Computed values

Within DFT-r2SCAN, Mg incorporated on the Zr sublattice (Mg_Zr) in barium zirconate [I4/mcm] (on 1 of 8 sublattice sites) (remark: doubtful) is found to have a net spin moment of the cell of 2 μB.